DFT results

AcCsTe2 (R-3m, no. 166) by PET-OMat-S (machine-learned potential) (remark: without LO-TO splitting) => ω_max(Γ) 114 cm-1
SnIn4Mg4 (I4/mmm, no. 139) by MACE-MPA-0 (machine-learned potential) (remark: without LO-TO splitting) => ω_max(Γ) 194 cm-1
CoPS (P21/c, no. 14) by DFT (PBEsol) (remark: without LO-TO splitting) => ω_max(Γ) 465 cm-1
Ca2AsH (P4/nmm, no. 129) by DFT (PBEsol) (remark: without LO-TO splitting) => ω_max(Γ) 1073 cm-1
Sn2CdPb2S5 (R-3m, no. 166) by SevenNet-l3i5 (machine-learned potential) (remark: without LO-TO splitting) => ω_max(Γ) 253 cm-1
Al4PtCa (Cmcm, no. 63) by PET-OMAD-S (machine-learned potential) (remark: without LO-TO splitting) => ω_max(Γ) 376 cm-1
Ni2Fe (P-62m, no. 189) by PET-OMat-S (machine-learned potential) (remark: without LO-TO splitting) => ω_max(Γ) 294 cm-1
Co2PdNi4 (R-3m) by DFT (PBEsol) (remark: without LO-TO splitting) => ω_max(Γ) 302 cm-1
MoPtNi2 (I4/mmm) by PET-OMat-S (machine-learned potential) (remark: without LO-TO splitting) => ω_max(Γ) 224 cm-1
RuRh2Pt (P4mm) by MACE-MPA-0 (machine-learned potential) (remark: without LO-TO splitting) => ω_max(Γ) 194 cm-1
AlCu2Pt (C2/m, no. 12) by PET-OMat-S (machine-learned potential) (remark: without LO-TO splitting) => ω_max(Γ) 316 cm-1
In2F3 (C2/m) by DFT (PBEsol) (remark: without LO-TO splitting) => ω_max(Γ) 376 cm-1
CdSr2TeO6 (C2/m, no. 12) by SevenNet-0+D3(BJ) (machine-learned potential) (remark: without LO-TO splitting) => ω_max(Γ) 698 cm-1
MgTlO6I (P312) by DFT (PBEsol) (remark: without LO-TO splitting) => ω_max(Γ) 663 cm-1
BeZnTe2 (Pna21) by MACE-MPA-0+D3(BJ) (machine-learned potential) (remark: without LO-TO splitting) => ω_max(Γ) 495 cm-1
Hf2Ni3CuAl2 (P3m1) by PET-OMat-S (machine-learned potential) (remark: without LO-TO splitting) => ω_max(Γ) 344 cm-1